When MoCl5 adsorbed on a full inhibitor layer of methanesulfonic acid (bound by MeSO3H + NH2* → CH3SO3* + NH3; 3.4 per nm²), less one molecule per cell, on amorphous Si3N4 with 4.3 NH2 and 4.3 NH per nm² (1.16 nm² cell, gas at 10 Pa) is calculated with transition-state theory on HSE06-D3(BJ)//r²SCAN+rVV10 (remark: not checked against measurements; one patch of a glass that a learned potential made; the slab has a lower form; with estimated vibrations), the log10 θ_eq of the intact molecule at 400 °C, neglecting reactions is -5.9.

We ran PBEsol + Boltzmann transport with a constant mean free path on MoHfGe (space group Pnma) (r2SCAN structure, axes b < a < c) (remark: the same calculation in r2SCAN missed its lab check; a component's sign depends on the scattering that is assumed) and found that its low-field Hall coefficient R_0 for H ∥ a at T = 295 K is -2.00 ×10⁻¹⁰ m³/C, its ordinary low-field Hall coefficient R_H for B ∥ b at 295 K (negative for electrons) is -4.24 ×10⁻¹⁰ m³/C, its ordinary Hall coefficient R_0 in the low-field limit (T = 295 K, H ∥ c, negative for electrons) is -3.04 ×10⁻¹⁰ m³/C and its 295 K ordinary Hall coeff. (low field, avg. over directions, − for electrons, + for holes) is -3.09 ×10⁻¹⁰ m³/C.